Calculated properties

Task: estimate the HSE result for AlGa3S4Te2 [No. 8].
Answer: formation energy from the elements -0.76 eV atom⁻¹

Task: estimate the GGA-PBEsol result for Ni5In [No. 189] (on the lattice of Cu5In).
Answer: net magnetic moment μ 0.28 μ_B/atom